At the r2SCAN+U level, Ge2VO6 in P42/mnm shows a calculated density of 5.69 g/cm3.
At the r²SCAN level, La$_{6}$Ir$_{2}$Ag in #162 shows a calculated density of 6.80 g/cm3, a decomposition energy (negative if stable) of 77 meV atom⁻¹, a cohesive energy of the solid of 4.97 eV atom⁻¹ and a DOS(E$_{F}$) of 0.99 per eV per atom.